At the r²SCAN level, La8Au2Ga in C2/m shows an atomic volume of 31.3 Å^3/atom.